## Ga5N2As2Sb [R3m]
PET-OMAD-S (machine-learned potential) results
atomic volume: 19 A^3/atom

## GeBi2Se4 [R-3m], +1.6% biaxial strain in the (0001) plane
LDA results
average DOS within approximately ±0.2 eV of the Fermi level: 0.419 states/eV per atom

## CuCrBa₄F₁₂ [C2/m]
HSE12s results
maximum site-projected spin moment: 2.886 μ_B

## PtOF₃ [C2/m], in the NiOF₃ lattice
rVV10 results
average DOS within approximately ±0.2 eV of the Fermi level: 1.216 states/eV per atom

## GaNiPtCo [P4/nmm]
LDA results
remark: doubtful: it includes the strain energy of another functional's geometry
formation energy per atom: -0.3 eV/atom

## Fe₃Cr₃Ge₂ [R32], in the Cr₃Mo₃Ge₂ lattice
r2SCAN results
average DOS within approximately ±0.2 eV of the Fermi level: 0.737 states/eV per atom
spin polarization around the Fermi energy: -27.03 %
maximum site-projected spin moment: 2.646 μ_B

## CdZn3Se2Te2 [Pmm2]
r2SCANh results
calculated lowest direct bandgap: 1.836 eV

## Cu₄ZrHf₃ [P4/mmm]
LDA results
remark: doubtful
magnetic moment: 0.0 μB per atom